Simulation summary

When a substrate-free ZrO<sub>2</sub> film with a thickness of 6 cation layers, cut parallel to the (001) plane of the polar Pca21 crystal (polar axis c, 1×2 cell, with 2 × (OH⁻ added on the positive face and H⁺ added on the negative face), doped with 1 Sn for Zr per 53 Å² cell, dopants in the middle layers) is calculated with one-shot HSE06 on r2SCAN+rVV10 orbitals and geometries (remark: not checked against measurements), the solution energy (taking up rutile SnO2 and giving off monoclinic ZrO2) is 0.463 eV per Sn.